First-principles data

- amorphous mixed oxide of indium, gallium and zinc in the atomic proportions 2:2:1, O atom (bonded to 2 In and 1 Ga; 2.60 Å from the defect) at interstitial H (charge -1; as H on metal; nearest metals In at 1.9 Å, In at 2.0 Å, Zn at 2.5 Å, Ga at 2.7 Å and Zn at 3.1 Å): HSE06 on r2SCAN geometries (remark: such values missed their lab check; a learned potential made the glass; usually not the lowest form at this charge; includes a lasting rearrangement of the glass) C_Q (e²qQ/h) of ¹⁷O 5.16 MHz
- bare Mo(110) surface, surface Mo atom (bonded to 2 H and 10 Mo, and to Si of the adsorbate; 0.1 Å above the adsorbate-free surface's top heavy atom) beside reacted trisilylamine (split into H7NSi3 (on Mo) and 2 × H (on Mo)), coverage 0.89 per nm²: r2SCAN on r2SCAN+rVV10 geometries (remark: other products may be lower) ground-state Bader charge of Mo 0.29 e, Bader charge of Mo with the core hole (hole charge included) -0.20 e
- low-density amorphous InGaZnO₄ (4.75 g/cm³), Ga atom (neighbours O at 1.82, 1.85, 1.88 and 1.96 Å; nearest metal In at 2.94 Å; 2.52 Å from the defect) at interstitial H (charge +1; as a hydroxyl; nearest metals Zn at 2.4 Å, Ga at 2.5 Å, Ga at 2.6 Å, In at 2.8 Å and In at 3.0 Å): HSE06 on r2SCAN geometries (remark: such values missed their lab check; a learned potential made the glass; includes a lasting rearrangement of the glass) ⁷¹Ga QCC (C_Q) 22.5 MHz, electric field gradient asymmetry parameter 0.58
- solid Zn(C9H16NO)2 (C9H16NO has SMILES CCCCN=C(C)C=C(C)[O-]), molecular crystal, space group P-1, 2 formula units per primitive cell: rev-vdW-DF2 ρ_calc 1.316 g/cm³, lowest optical phonon frequency ω_opt(Γ) 38 cm-1
- beta-silicon nitride, Ge incorporated on the N sublattice, charge -1, on the N site with 3 Si at 1.73 to 1.74 Å: r²SCAN mean Bader charge on 3 N atoms at 3.2 Å from the defect centre -2.34 e, Bader charge of one Si atom 3.6 Å from the defect center 3.11 e, Bader charge of one N atom 3.7 Å from the defect center -2.34 e, Bader charge of one Si atom 4.3 Å from the defect center 3.11 e
- ruthenium metal [P6₃/mmc, hexagonal], freestanding [2-1-10]-oriented nanowire, 0.8 nm in diameter,, 10 atoms per repeat, 300 K, current along the wire: r²SCAN (remark: not checked against measurements; magnetic here, unlike the bulk, perhaps spuriously; functionals differ widely on its moments) ballistic conductance 8.90 G₀, conductance per unit cross-section in the ballistic limit 1.38 ×10¹⁵ S/m², bulk-normalized ballistic conductance per area 0.945, σ/σ_bulk (same constant τ) 0.558, majority-spin fraction of the ballistic conductance 52 %
- H₂ adsorbed on the Si-precovered (2.6 nm⁻²), Ni/Si-terminated (111) surface of NiSi, 1.16 nm² cell: rev-vdW-DF2 total net Bader charge summed over the adsorbate atoms -0.01 e, ΔΦ (after minus before adsorption) -0.01 eV, harmonic ν_max of the adsorbate 4265 cm-1
- subsurface interstitial H under the Pd(100) surface, 1.6 H atoms/nm², most stable site 2.15 to 4.3 Å deep: rev-vdW-DF2 maximal displacement magnitude among host atoms 0.06 Å, lattice distortion energy of the host 0.04 eV
- amorphous indium gallium oxide with an atomic In:Ga ratio of 2:1, O atom (neighbours Ga at 1.95 Å (which has 4 O), In at 2.11 Å (5 O), In at 2.21 Å (5 O), In at 2.35 Å (6 O); 2.15 Å from the defect) at an O vacancy (charge +1; the missing O was bonded to 4 In; nearest metals In at 2.1 Å, In at 2.2 Å, In at 2.4 Å, In at 2.5 Å and Ga at 3.4 Å): LAK on r2SCAN geometries (remark: not checked against measurements; a learned potential made the glass; it may ionize in a larger cell; this form is never the stable one in HSE06) isotropic hyperfine interaction constant of the ¹⁷O nucleus -73.8 MHz, smallest-magnitude principal value of the ¹⁷O hyperfine tensor -66.9 MHz, ¹⁷O hyperfine principal value (intermediate in magnitude) -67.0 MHz, largest-magnitude principal value of the ¹⁷O hyperfine tensor -87.4 MHz
- reaction Rh(acac)(cod)* → Rh(CH3C(O)CHC(CH2)O)(cod)* + H* on Rh(111) precovered with 0.6 acac per nm², 1.57 nm² cell, acac: acetylacetonate, cod: 1,5-cyclooctadiene: harmonic transition-state theory on r2SCAN+rVV10//rev-vdW-DF2 (remark: the same calculation in rev-vdW-DF2 missed its lab check on clean surfaces' barriers; any barrier to entering the layer is left out; the slab's lower magnetic state isn't used; may be too fast, as any rise to the separated fragments isn't counted) log10 of the unblocked reaction probability per gas-surface encounter at 300 °C (no blocking by the layer) 0.0
- B2 CuPd, r2SCAN structure: r2SCAN + spin-orbit coupling + Boltzmann transport with a constant mean free path (remark: the same calculation in r2SCAN missed its lab check; the mean Hall coefficient's sign depends on the scattering that is assumed) ordinary low-field Hall coefficient RH at 295 K (negative for electrons) 1.29 ×10⁻¹⁰ m³/C
- reaction Ti(CH3)Cl3* + Al* → Ti(CH3)Cl2* + AlCl* on Al-terminated γ-TiAl(110): rev-vdW-DF2 (remark: this method missed its lab check) activation barrier from reactants adsorbed at infinite separation 0.23 eV